Simulation summary

| Compound | Symmetry | Functional | Remark | Result |
|---|---|---|---|---|
| Cu4HfY | P4/mmm | r2SCAN | - | optical dielectric constant (real part, 633 nm) 4.1; absorptive part ε_2 of the complex permittivity for 633 nm light 22 |
| SrIr4Sn6 | I-42m | r2SCAN | metallic, and in good metals electrons carry most of the heat | B/G ratio 2.12; speed of sound (longitudinal) 4.39 km/s; transverse wave speed c_T 2.36 km/s; Debye sound velocity v_D 2.64 km/s; Debye temperature 281 K; minimum lattice contribution to the thermal conductivity 0.65 W/mK |
| SnCa2O4 | Imma | r2SCAN | - | EFG tensor eigenvalue V_zz for Sn -12.7 ×10²¹ V/m²; electric field gradient asymmetry η at the tin nucleus 0.62 |
| Na3InP2O8 | C2/m | r2SCAN | - | mean Na Bader volume 8.3 Å³; mean In Bader volume 11.4 Å³; mean P Bader volume 2.8 Å³; mean O Bader volume 15.5 Å³ |